1. bare Ru(0001) surface, C atom (bonded to 2 H and 2 C; one of 2 alike) of intact adsorbed (benzene)(1,3-cyclohexadiene)ruthenium, coverage 0.99 per nm²: RPBE ΔSCF on r²SCAN+rVV10 geometries (remark: not checked against measurements; partly dissociated, with a bond stretched by over 18%; at best metastable, as a reacted form is lower; the hole is probably overscreened in this small cell; a charge-transfer final state, so the main line may lie higher) core-level C 1s binding-energy shift (relative to C bonded to 2 H and 2 C in gaseous Ru(C6H6)(chd), after adding the adsorbate-free surface's work function) 0.09 eV
2. amorphous SiO2 with 4.1 Si-CH3 groups/nm², C atom (in a molecule with no bond to the surface; bonded to 2 H, N and C; one of 4 alike) of intact adsorbed SiH2(NEt2)2, coverage 0.69 per nm²: PBEsol ΔSCF on r²SCAN+rVV10 geometries (remark: not checked against measurements; one small patch, and a learned potential made the glass) core-level C 1s binding-energy shift (relative to C bonded to 2 H, N and C in gaseous SiH2(NEt2)2) -1.17 eV
3. bare Mo(110), C atom (in CH3; bonded to 3 H, and to 3 Mo of the surface) of the adsorbed product of the step OMe* → O* + CH3* (earlier: OMe is adsorbed alone), coverage 0.89 per nm²: r²SCAN ΔSCF on r²SCAN+rVV10 geometries (remark: not checked against measurements; the product may have lower forms) core-level C 1s binding-energy shift (relative to C bonded to 3 H and O in gaseous MeOH, after adding the adsorbate-free surface's work function) -3.75 eV, initial-state part of the C 1s shift (relative to C bonded to 3 H and O in gaseous MeOH, after adding the adsorbate-free surface's work function) 0.28 eV, final-state (screening) part of the C 1s shift (relative to C bonded to 3 H and O in gaseous MeOH, after adding the adsorbate-free surface's work function) -4.03 eV
4. hydroxylated monoclinic HfO2(-111) surface (2.3 terminal OH/nm², 2.3 bridging OH/nm²), C atom (bonded to 2 H, C and Ga, and to Hf of the surface) of intact adsorbed GaEt3, coverage 0.76 per nm²: r²SCAN ΔSCF on r²SCAN+rVV10 geometries (remark: not checked against measurements) core-level C 1s binding-energy shift (relative to C bonded to 2 H, C and Ga in gaseous GaEt3) -1.20 eV, initial-state part of the C 1s shift (relative to C bonded to 2 H, C and Ga in gaseous GaEt3) 0.06 eV, final-state (screening) part of the C 1s shift (relative to C bonded to 2 H, C and Ga in gaseous GaEt3) -1.26 eV